Calculated properties

formula & symmetry & system & method & remark & result \\
\hline
PtAu4Ag & Cmc21 & neutral Ag-on-Au antisite (next to 3 Ag, 7 Au and 2 Pt), 36-atom cell, from the pure elements & PBEsol & - & ΔE$_{f}$ -0.06 eV \\
GePt$_{4}$Si & P4/mmm & - & HSE12 & - & mean density of states in a window of roughly ±0.4 eV centred on E$_{F}$ 0.205 states/eV per atom \\
Ba$_{2}$BiO$_{6}$Sn & Fm-3m & substitutional iron on the bismuth site, 1 in every 4 substituted & MS-PBEl & doubtful: it includes the strain energy of another functional's geometry & substitution energy -0.32 eV \\
HfS$_{3}$ & P2$_{1}$/m & substitutional copper on the sulfur site (site 1 of 3), 1 in every 24 substituted & rVV10 & - & substitution energy 1.10 eV \\
AlBN2 & R3m & - & RS-DDH & - & calculated largest gap near E$_{F}$ 4.866 eV; calculated energy gap between occupied and unoccupied states 4.866 eV \\
(0 0 1) ClHfSe$_{2}$Tl surface & P2$_{1}$/m & d$_{slab}$ = 8.5 Å & r2SCAN & - & calculated direct gap E$_{g}$,dir 1.561 eV \\
InLa$_{2}$Pt$_{2}$ & P4/mbm & - & r2SCAN & - & optical reflectance for 589 nm light 47.87 %; 589 nm refractive index 2.643; optical extinction coefficient at a wavelength of 589 nm 2.647; 193 nm refractive index 1.393; optical extinction coefficient at a wavelength of 193 nm 2.180 \\
CuF$_{6}$Sb & Fm-3m & neutral copper interstitial, 32-atom supercell & HSEsol & - & net magnetic moment of the simulation cell (spin only) 0.425 μ_B; largest on-site spin moment 0.028 μ_B \\